Task: estimate the DD-PBE0 on HSE06 geometries result for Lu on Hf's site next to Nb on Hf's site in monoclinic HfO2 (P21/c) (charge +1, spin 1/2, about C1 symmetry, nucleus: O with 1 Nb at 1.89 Å, 1 Hf at 2.21 Å and 1 Lu at 2.21 Å, 2.85 Å from the atom with the most spin).
Answer: isotropic ¹⁷O hyperfine coupling a -4.96 MHz, axial ¹⁷O hyperfine coupling b (A∥ = a + 2b) -4.38 MHz, quadrupole coupling eQVzz/h of ¹⁷O -0.84 MHz and net spin on the atom (in its Voronoi cell) 0.024 electrons

Q: What does PBEsol on HSE06 geometries give for C on Al's site next to Zn on Al's site in α-Al2O3 (R-3c) (charge +3, spin 3/2, about C3 symmetry, nucleus: O with 4 Al at 1.87 to 2.00 Å, 2.28 Å from the atom with the most spin, mean of 3 alike) (remark: a state with opposed spins is lower; the ground state is unsure)?
A: The isotropic ¹⁷O hyperfine coupling a is -6.78 MHz, the axial ¹⁷O hyperfine coupling b (A∥ = a + 2b) is -9.74 MHz, the quadrupole coupling eQVzz/h of ¹⁷O is 3.20 MHz and the net spin on the atom (in its Voronoi cell) is 0.178 electrons.